DFT results

Hf$_{0.5}$Zr$_{0.5}$O$_{2}$:(Y,P) in the polar Pca2₁ phase, on 3.12% and 3.12% of cation sites respectively, no applied stress, one SQS realization with cell contents Hf$_{15}$Zr$_{15}$YPO$_{64}$ by LDA (remark: not checked against measurements) → unit-cell dimension a 5.210 angstrom, b lattice parameter 5.003 angstrom, cell parameter c 5.034 angstrom
layered hexagonal phase of Al$_{0.67}$Sc$_{0.33}$N containing calcium at 8.33% and titanium at 8.33% of the cation sites, constrained to stay flat, no applied stress, one SQS realization with cell contents Al$_{24}$Sc$_{16}$Ti$_{4}$Ca$_{4}$N$_{48}$ by r²SCAN+rVV10 (remark: not checked against measurements) → unit-cell dimension a 3.501 angstrom, cell parameter c 4.358 angstrom
perovskite-type BaTiO$_{3}$ co-doped on the Ti sublattice with 1 Mg and 2 Nb per 8 formula units, most favorable arrangement found, cell and ions relaxed, space group Cm (No. 8), referred to pseudo-cubic axes a ≤ b ≤ c by LDA (remark: not checked against measurements) → length of lattice vector a 3.980 angstrom, b-axis lattice constant 3.980 angstrom, unit-cell edge length c 3.985 angstrom, V$_{cell}$/Z 63.13 Å³, average cation–anion–cation bond angle between linked octahedra 175.6 degrees, maximum deviation of the cell angles from 90° 0.1 degrees
layered hexagonal phase of ZnO containing lithium at 25% and aluminum at 25% of the cation sites, constrained to stay flat, no applied stress, one SQS realization with cell contents Zn$_{24}$Li$_{12}$Al$_{12}$O$_{48}$ by r²SCAN+rVV10 (remark: not checked against measurements) → unit-cell dimension a 3.377 angstrom, cell parameter c 4.200 angstrom
rocksalt-structured SrO/BaO superlattice with (111) interfaces, alternating slabs of 3 and 1 cation planes, no applied stress, R$\bar{3}$m, pseudocubic basis (a ≤ b ≤ c) by GGA-PBEsol (remark: not checked against measurements) → length of lattice vector a 5.217 angstrom, b-axis lattice constant 5.217 angstrom, unit-cell edge length c 5.217 angstrom, V$_{cell}$/Z 35.49 Å³, maximum deviation of the cell angles from 90° 0.2 degrees
wurtzite Zn$_{0.67}$Mg$_{0.33}$O with 16.7% Ca on the cation sublattice, no applied stress, one SQS realization with cell contents Zn$_{24}$Mg$_{16}$Ca$_{8}$O$_{48}$ by LDA (remark: not checked against measurements) → unit-cell dimension a 3.306 angstrom, cell parameter c 5.099 angstrom
perovskite BaTiO3 with 3 La for Ba and 3 Al for Ti in 8 formula units, one quasi-random cell, stress-free, space group Cm, pseudocubic axes a ≤ b ≤ c by GGA-PBEsol (remark: not checked against measurements) → length of lattice vector a 3.896 angstrom, b-axis lattice constant 3.910 angstrom, unit-cell edge length c 3.910 angstrom, V$_{cell}$/Z 59.56 Å³, average cation–anion–cation bond angle between linked octahedra 175.7 degrees
Cd-doped layered hexagonal ZnS (16.7% of cation sites, layers held flat), no applied stress, one SQS realization with cell contents Zn$_{40}$Cd$_{8}$S$_{48}$ by r²SCAN+rVV10 (remark: not checked against measurements) → unit-cell dimension a 4.007 angstrom, cell parameter c 5.821 angstrom